DFT results

## MnCoP (Pnma), (010) surface, 5.1 Å film
DFT-LDA results
work function: 4.6 eV